Simulation summary

GGA-PBEsol run on NiPtGe₂ (#26), (010) slab, 6.0 Å thick film finished: mean distance to the closest neighbouring atom = 2.389 Å, extent of the slab's atomic coordinates along the surface normal = 4.507 Å, shortest interatomic distance = 2.372 Å
r²SCAN run on GaAl2AsSb2 (Imm2), (010) surface, 6.4 Å film finished: mean distance to the closest neighbouring atom = 2.544 Å, extent of the slab's atomic coordinates along the surface normal = 4.770 Å, shortest interatomic distance = 2.467 Å
GGA-PBEsol run on NbTa (#65), (010) slab, 9.3 Å thick film finished: mean distance to the closest neighbouring atom = 2.756 Å, extent of the slab's atomic coordinates along the surface normal = 6.777 Å, shortest interatomic distance = 2.755 Å
GGA-PBEsol run on body-centered cubic tantalum, (111) slab, 5.7 Å thick film finished: mean distance to the closest neighbouring atom = 2.672 Å, extent of the slab's atomic coordinates along the surface normal = 4.146 Å, shortest interatomic distance = 2.668 Å
GGA-PBE run on Al₂GaP₃ (#156), (112̄0) slab, 5.8 Å thick film finished: mean distance to the closest neighbouring atom = 2.355 Å, extent of the slab's atomic coordinates along the surface normal = 4.310 Å, shortest interatomic distance = 2.333 Å
LDA run on Al₅Cu₂Ni₂Pt (#156), (112̄0) slab, 6.0 Å thick film finished: mean distance to the closest neighbouring atom = 2.404 Å, extent of the slab's atomic coordinates along the surface normal = 4.285 Å, shortest interatomic distance = 2.299 Å
GGA-PBE run on orthorhombic PtSi (Pnma), (010) surface, 5.5 Å film finished: mean distance to the closest neighbouring atom = 2.396 Å, extent of the slab's atomic coordinates along the surface normal = 3.487 Å, shortest interatomic distance = 2.383 Å
GGA-PBEsol run on MoWN₂ (#156), (112̄0) slab, 5.8 Å thick film finished: mean distance to the closest neighbouring atom = 1.954 Å, extent of the slab's atomic coordinates along the surface normal = 4.651 Å, shortest interatomic distance = 1.914 Å